DFT results

Within PBEsol, a neutral titanium monovacancy (VTi) (site 1 of 3) in Ti3GeO8 (No. 3) (periodic cell with 24 atoms) is found to have a calculated energy gap between occupied and unoccupied states of 0.038 eV.
BaMg4GeSi2 (No. 123) was studied in mBEEF, where its average DOS within approximately ±0.4 eV of the Fermi level equals 0.126 states/eV per atom.
Zr4CoGa (No. 124) was studied in r2SCAN, where its average DOS within approximately ±0.4 eV of the Fermi level equals 1.194 states/eV per atom.
the Sc2Se (100) surface (No. 62) (film 3.6 angstroms in thickness) was studied in HSE12 (remark: doubtful: it includes the strain energy of another functional's geometry), where its surface energy σ equals 0.9 J/m^2.
A substitutional arsenic impurity at the copper site (AsCu) in L12 PdCu3 (No. 221) (1 out of 24) was studied in r2SCAN+rVV10 (remark: doubtful: it includes the strain energy of another functional's geometry), where its substitutional energy equals -0.4 eV.
A neutral sulfur monovacancy (VS) (site 2 of 4) in KCr5S8 (No. 12) (periodic cell with 28 atoms) was studied in HISS (remark: not the ground state), where its calculated energy gap between occupied and unoccupied states equals 0.319 eV, its cell spin magnetic moment equals 32 μB and its maximum local spin moment equals 3.385 μB.
A substitutional indium impurity at the iron site (InFe) in Heusler Co2FeSi (1 out of 8) was studied in MACE-MPA-0 (machine-learned potential), where its substitutional energy equals 1.7 eV.
A substitutional carbon impurity at the nitrogen site (CN) (next to 1 Ge and 3 Si) in ZrGe2Si3N8 (No. 44) (1 out of 16) was studied in vdW-DF-cx (remark: doubtful: it includes the strain energy of another functional's geometry), where its substitutional energy equals 3.6 eV.
Within r2SCAN, In substituting for Ga (next to 2 Ga and 1 Zn) in Y3Zn2Ga4 (C2/m) (1 in 12) is found to have a substitutional energy of 0.5 eV.
The (010) surface of Rb2CuTaSe4 (Fddd) (13.8 Å film) was studied in r2SCAN, where its E_vac − E_VBM equals 4.5 eV.
the WCrO4 (010) surface (No. 65) (film 6.7 angstroms in thickness) was studied in PBEsol+SOC (remark: not the ground state; doubtful: it includes the strain energy of another functional's geometry), where its surface energy σ equals 0.9 J/m^2.
The (11-20) surface of Hf2WTiC4 (R3m) (4.7 Å film) was studied in HSE12s, where its average DOS within approximately ±0.2 eV of the Fermi level equals 0.313 states/eV per atom.